Computed values

| formula | space group | system | functional | remark | result |
|---|---|---|---|---|---|
| rock-salt BaO | Fm-3m | Na on Ba's site | r2SCAN with HSE06 band edges | - | emission FWHM at 300 K for electron capture in charge state 0 0.46 eV |
| Bi2O2(SO4) | C2/c | C on O's site, site 8f at 0.09 0.36 0.78 | r2SCAN with HSE06 band edges | further charges may be stable | emission FWHM at 300 K for electron capture in charge state -1 0.65 eV |